the gas-phase dissociative electron attachment e⁻ + SiH2(NCMe) → SiH2⁻ + MeCN, NCMe: acetonitrile
functional: r2SCAN-D4//ωB97X-D3(BJ)
remark: not checked against measurements
thermochemical threshold E$_{th}$(0 K): -0.23 eV

surface-bound SiH$_{2}$F$_{2}$ on silicon-terminated tetragonal MoSi$_{2}$(112)
functional: detailed balance with unit sticking on r2SCAN+rVV10//rev-vdW-DF2
remark: the same calculation in rev-vdW-DF2 missed its lab check on binding energies
desorption rate constant at 200 °C, log10(k/s⁻¹): 12.7
desorption rate constant at 300 °C, log10(k/s⁻¹): 13.0
desorption rate constant at 400 °C, log10(k/s⁻¹): 13.2

the reaction Ti(NH3)Cl2* → Ti(NH2)Cl2* + H* on N/Ti-terminated TiN(100)
functional: r2SCAN+rVV10//rev-vdW-DF2
remark: this method puts whole depositions too far uphill
reaction energy relative to isolated adsorbed species, without coadsorbate interactions: -0.46 eV

clean W(110), surface W atom (bonded to 10 W, and to N of the adsorbate; level with the adsorbate-free surface's top heavy atom) beside the adsorbed product of the step aniline → NHPh* + H* (aniline dissociates at a bond to H), adsorption density 0.88 nm⁻²
functional: r2SCAN+rVV10
remark: the product may have lower forms
minimum W–W bond length: 2.71 Å
upper end of the W–W bond-length range: 3.31 Å
W–N(ads) bond length: 2.11 Å

amorphous InGaZnO4 (cooled at 270 K/ps), O atom (bonded to 1 In, 1 Ga and 1 Zn; 1.98 Å from the defect) at interstitial H (charge +1; as a hydroxyl; nearest metals Zn at 2.3 Å, In at 2.5 Å, Zn at 2.8 Å, In at 2.9 Å and Zn at 3.1 Å)
functional: r2SCAN meta-GGA
remark: such values missed their lab check; a learned potential made the glass
C_Q(¹⁷O): 4.82 MHz
η$_{Q}$: 0.29

freestanding ($\bar{1}$11)-oriented monoclinic HfO$_{2}$ (P21/c) thin film with a thickness of 6 cation layers, bare, defects per 44 Å²: 1 Be on Hf and 1 V_O, dopant position: cation layer 1 (surface)
functional: one-shot HSE06 on r2SCAN+rVV10 orbitals and geometries
remark: not checked against measurements; the k-mesh can miss a band edge
E$_{vac}$ − E$_{VBM}$ at the surface closest to the dopants: 7.84 eV
far-side ionization potential (IP): 7.52 eV
surface electron affinity on the side of the slab closer to the dopants: 2.50 eV
electron affinity of the far surface: 2.18 eV
calculated bandgap (counting any surface states): 5.34 eV

zircon-type hafnium silicate, Hf-site Y ($\mathrm{Y_{Hf}}$), lowest-energy configuration for each charge state
functional: DD-r2SCAN
remark: not checked against measurements
acceptor ionization energy (0/−): 0.96 eV
pressure coefficient of the (0/-1) transition level relative to the valence band maximum: -6 meV/GPa
∂(E$_{CBM}$ − ε(0/-1))/∂P: 30 meV/GPa

Hf(NMe2)4 adsorbed on hydroxylated monoclinic HfO2(-111), with 2.3 terminal OH and 2.3 bridging OH per nm², not dissociated, surface concentration 0.76E14 cm-2
functional: ωB97M-V//r2SCAN+rVV10
remark: not checked against measurements; at best metastable, as a reacted form is lower in r2SCAN+rVV10
adsorption energy, negative when adsorption is favourable: -3.34 eV

interstitial O in amorphous In-Ga-Zn-O with an In:Ga:Zn atomic ratio of 1:1:4, at a site where it rests at charge 0 as a peroxide ion, with O bonded to Zn at 1.94 Å, Zn at 1.94 Å, In at 2.54 Å, and O bonded to In at 2.12 Å, Zn at 2.21 Å, Fermi level at the conduction band minimum, against ½O2
functional: r2SCAN meta-GGA
remark: a learned potential made the glass; not checked against measurements, and a related check on crystals missed; a single hole may be bound too weakly; one site in one model; a lower form of another sort isn't counted
defect formation energy, q = -1: 0.21 eV

LiIr intermetallic (space group P$\bar{6}$m2, #187), monocrystalline with (10$\bar{1}$0) top facet, current flow in the plane of that facet and normal to [$\bar{1}$2$\bar{1}$0], zero surface specularity
functional: r2SCAN + a Boltzmann size-effect model
remark: not checked against measurements; its bulk resistivity comes from a calculation that missed its lab check
thin-film resistivity at 295 K and 5 nm thickness: 2800 μΩ·cm
thin-film resistivity at 295 K and 10 nm thickness: 2060 μΩ·cm
thin-film resistivity at 295 K and 20 nm thickness: 1630 μΩ·cm

B3-type AlN with cation-site occupancies of 8.33% Zn and 8.33% Ti, zero external stress, random alloy modelled by one Al$_{40}$Zn$_{4}$Ti$_{4}$N$_{48}$ SQS
functional: r2SCAN+rVV10
remark: not checked against measurements
lattice parameter a: 4.401 Å

Y in place of Hf at the 180° domain wall on (100) in polar orthorhombic (Pca21) Hf0.5Zr0.5O2, with the tetragonal pattern reversed and the polar layers in register, cations ordered in planes that alternate along c, charge -1, defect at (0, 0, 0) of the non-polar parent's cell, one defect per 51 Å² of wall, wall moving with oxygen crossing the cation plane
functional: r2SCAN+rVV10
remark: not checked against measurements; uncorrected for its images' field, which can attract the wall
easier-direction activation barrier for a domain-wall step across the defect: 0.018 eV
ΔE‡ of the domain-wall step through the defect, harder direction: 0.170 eV
highest overall energy barrier for domain-wall motion past the defect in the easier direction: 0.261 eV
largest overall uphill energy for the domain wall to get past the defect, harder of the two directions: 0.261 eV

beta-gallium oxide, vacancy on the O sublattice, threefold (two tetrahedral Ga neighbors) O site, neutral
functional: r2SCAN meta-GGA
remark: a lower structure may have been missed; this charge state may not be the stable one
radial distance r from the vacancy site to each of the 2 nearest Ga atoms: 1.60 Å
radial distance r from the vacancy centre (3rd nearest Ga atom): 2.09 Å

4H-silicon carbide, F-N pair ($\mathrm{F_{C}}$–$\mathrm{N_{C}}$), 4H polytype, charge +1, spin 1/2, on the hexagonal site of C and the quasi-cubic site of C, about C1 symmetry, nucleus: Si with 3 C at 1.87 to 1.98 Å, 3.21 Å from the atom with the most spin
functional: HSE06 hybrid DFT
remark: this charge is never the stable one; rough, as it's sensitive to the k-mesh; the isotropic part lacks core polarization
isotropic ²⁹Si hyperfine parameter A$_{iso}$: -117 MHz
A$_{dip}$(²⁹Si) (A∥ = A$_{iso}$ + 2A_dip): -10.4 MHz

the gas-phase dissociation SiMe2(SH)⁻ → SiMe2 + SH⁻
functional: ωB97M-V//ωB97X-D3(BJ)
remark: not checked against measurements
ΔE$_{diss}$(0 K): 1.95 eV

tungsten disilicide (space group I4/mmm, #139), random distribution of B on the Si sublattice, defect-to-lattice-site ratio 5.8:100, corresponding to 9% of the silicon positions
functional: GGA-PBEsol
typical d$_{NN}$(B–B): 2.98 Å
typical distance d(B–W) to the closest W atom: 2.46 Å
typical distance d(B–Si) to the closest Si atom: 2.45 Å
typical d$_{NN}$(W–W): 3.14 Å
typical distance d(W–Si) to the closest Si atom: 2.56 Å
typical d$_{NN}$(Si–Si): 2.58 Å